Calculated properties

compound	case	functional	remark	nuclear quadrupole coupling constant C_Q of ¹⁷O [MHz]
amorphous In-Ga oxide (In:Ga = 2:1)	O atom (bonded to 4 In; 3.46 Å from the defect) at an O vacancy with one H 4.1 Å away (charge -1; as H on metal; the missing O was bonded to 1 In and 2 Ga; the metals nearest to the vacant site are In at 1.6 Å, In at 1.6 Å, In at 2.9 Å, In at 3.2 Å and Ga at 3.5 Å)	LAK on r2SCAN geometries	such values missed their lab check; a learned potential made the glass; metals trap two of the electrons, and in HSE06 such forms are almost never as stable as charge +1; the sign means little, as η is near 1	-2.40